Simulation summary

Task: estimate the DFT-r2SCAN result for a neutral Se monovacancy (V_Se) (6-fold site) in Ag5SrSe4 in Immm (30-atom simulation cell).
Answer: N(E) within ~0.4 eV of EF 0.393 states/eV per atom

Task: estimate the MGGAC result for Cu5Ti in F-43m (remark: doubtful: the average over energy may be far from the value at the Fermi level itself, and can even change the other way).
Answer: N(E) within ~0.4 eV of EF 0.562 states/eV per atom

Task: estimate the DFT-HSE06 result for PdRu5Zr6 in Immm.
Answer: N(E) within ~0.4 eV of EF 0.449 states/eV per atom

Task: estimate the HSEsol result for Hf substituting for Sc (15-fold site) in Sc2Ni12P7 in P-6 (1 in 4).
Answer: N(E) within ~0.4 eV of EF 0.307 states/eV per atom

Task: estimate the HISS result for neutral antisite W on the Al sublattice (W_Al) (site 2 of 3) in Al3W in Pmm2 (32-atom simulation cell).
Answer: N(E) within ~0.4 eV of EF 0.264 states/eV per atom

Q: What does DFT-HSE06 give for a neutral Mn vacancy in MnCoB2 in Pmc21 (32-atom cell)?
A: The N(E) within ~0.4 eV of EF is 0.196 states/eV per atom, the spin polarisation of the electronic states near the Fermi level is 4.52 %, the net spin magnetisation per cell is 31.15 μB and the largest atomic spin magnetic moment is 3.148 μB.

Task: estimate the DFT-HSE06 result for an Ag-for-Pt substitution (Ag_Pt) (next to 8 Cu and 4 Pt) in Cu6PdPt5 in P2/m (1 out of 10).
Answer: N(E) within ~0.4 eV of EF 0.400 states/eV per atom

Task: estimate the DFT-HSE06 result for Na substituting for Ca in CaYNi2As2 in P-3m1 (1 in 4).
Answer: N(E) within ~0.4 eV of EF 0.288 states/eV per atom

Task: estimate the r²SCAN+D3(BJ) result for an As-for-S substitution (As_S) (next to 1 Mo and 2 Nb) in VMoNb2S8 in Pmm2 (with 6.25% arsenic).
Answer: N(E) within ~0.4 eV of EF 0.412 states/eV per atom, spin polarisation of the electronic states near the Fermi level -16.01 %, net spin magnetisation per cell 3.916 μB and largest atomic spin magnetic moment 1.316 μB

Q: What does HISS give for a neutral As monovacancy (V_As) (site 2 of 2) in Sc8GeAs5 in I-4 (28-atom simulation cell)?
A: The N(E) within ~0.4 eV of EF is 0.804 states/eV per atom.

Task: estimate the DFT-HSE06 result for a neutral O interstitial in Ti2PtPd in Cmmm (32-atom cell).
Answer: N(E) within ~0.4 eV of EF 0.780 states/eV per atom

Q: What does DFT-r2SCAN give for Pb substituting for Sn in Ni2AuSn in I4/mmm (1 in 8)?
A: The N(E) within ~0.4 eV of EF is 0.549 states/eV per atom.

Task: estimate the DFT-HSE06 result for a Li-for-Ga substitution (Li_Ga) (site 3 of 3) in Ga3ZnY4 in Pmm2 (1 out of 12).
Answer: N(E) within ~0.4 eV of EF 0.700 states/eV per atom

Task: estimate the DFT-HSE06 result for a Ti-for-In substitution (Ti_In) (4-fold site) in In7Pt3 in Im-3m (1 out of 28).
Answer: N(E) within ~0.4 eV of EF 0.265 states/eV per atom

Task: estimate the HSEsol result for a Ga-for-Ge substitution (Ga_Ge) in Ti2Hf3Ge3 in P6_3/mcm (1 out of 12).
Answer: N(E) within ~0.4 eV of EF 0.384 states/eV per atom

Q: What does DFT (LDA) give for TaSi3Ge4 in P-43m?
A: The N(E) within ~0.4 eV of EF is 0.507 states/eV per atom.

Q: What does DFT-HSE06 give for a neutral P monovacancy (V_P) (site 2 of 2) in Y8P3S4 in C2/m (30-atom simulation cell)?
A: The N(E) within ~0.4 eV of EF is 0.349 states/eV per atom.

Task: estimate the MS1 result for CrTiC in R3m.
Answer: N(E) within ~0.4 eV of EF 0.826 states/eV per atom

Q: What does DFT-r2SCAN give for AlZn3Ag3 in P6_3/m?
A: The N(E) within ~0.4 eV of EF is 0.225 states/eV per atom.

Task: estimate the DFT-r2SCAN result for Mo3TiSe8 in P-6m2.
Answer: N(E) within ~0.4 eV of EF 0.149 states/eV per atom

Task: estimate the DFT-HSE06 result for a Ta-for-Zr substitution (Ta_Zr) in Ag2Au2ZrScMg2 in P-4m2 (1 out of 4).
Answer: N(E) within ~0.4 eV of EF 0.403 states/eV per atom

Q: What does WC give for Au2Ti in I4/mmm?
A: The N(E) within ~0.4 eV of EF is 0.711 states/eV per atom, the spin polarisation of the electronic states near the Fermi level is 21.72 % and the largest atomic spin magnetic moment is 0.257 μB.

Q: What does DFT-PBEsol give for MgIr2In in P4/mmm?
A: The N(E) within ~0.4 eV of EF is 0.375 states/eV per atom.

Q: What does DFT-r2SCAN give for a Ga-for-Al substitution (Ga_Al) in AlCo2Ta2 in P4/mbm (1 out of 6)?
A: The N(E) within ~0.4 eV of EF is 0.559 states/eV per atom.